Computed values

We ran rev-vdW-DF2 on SiF$_3$ adsorbed on an IrSi(011) slab (axes b < a < c), Si-terminated and precovered with 5.1 Cl per nm² (1.57 nm² surface supercell) and found that its shortest adsorbate-to-substrate Si–Ir bond distance is 2.34 Å and its longest intra-adsorbate F-Si bond length is 1.61 Å.